DFT results

Task: estimate the r²SCAN result for Bi₃NF₆ (space group Pbcm).
Answer: 11 component of the elastic stiffness tensor in Voigt notation 111 GPa, 12 component of the elastic stiffness tensor in Voigt notation 50.4 GPa, 13 component of the elastic stiffness tensor in Voigt notation 43.0 GPa, 22 component of the elastic stiffness tensor in Voigt notation 110 GPa, 23 component of the elastic stiffness tensor in Voigt notation 40.2 GPa and 33 component of the elastic stiffness tensor in Voigt notation 97.7 GPa